Computed values

Compound & Space group & System & Method & Result \\
\hline
Ti3MoCuNi & I4/mmm & +1% biaxial strain in the (110) plane & CHGNet 0.3.0 (machine-learned potential) & lowest ω_opt(Γ) (< 0 if imaginary) -28.90 1/cm \\
Cu2HgPbS4 & I-42m & at 2 GPa & v2-sregTM & calculated VBM–CBM gap 0.0 eV \\
alpha-CdSO4 & Pmn21 & at 4 GPa & PET-OMAD-S (machine-learned potential) & polycrystalline shear modulus in the Voigt-Reuss-Hill approximation 28.92 GPa; Hill-averaged Young's modulus 78.44 GPa; ν (Hill average) 0.356; longitudinal wave speed c_L in a polycrystal 5.106 km s⁻¹; polycrystalline transverse sound velocity 2.414 km s⁻¹; θ_D from the mean sound velocity 357.0 K \\
ordered Cs0.5Rb0.5Li2As0.5P0.5 & Pmm2 & - & PBEsol+D3(BJ) & maximum zone-centre vibrational frequency of the computational cell 497.2 1/cm \\